alpha-quartz SiO2 [P3221], Y on Si's site, charge +1, spin 1, about C1 symmetry, nucleus: O with 1 Si at 1.59 Å and 1 Y at 2.06 Å, 2.59 Å from the atom with the most spin | HSE06 (remark: a lower, rearranged state exists) | ¹⁷O HFC principal value A_ii (lowest in magnitude): -14.1 MHz | ¹⁷O principal hyperfine coupling constant (middle by magnitude): -14.9 MHz | ¹⁷O principal hyperfine coupling constant (largest in magnitude): -27.0 MHz | core-polarization contribution to the ¹⁷O isotropic hyperfine coupling constant: 3.27 MHz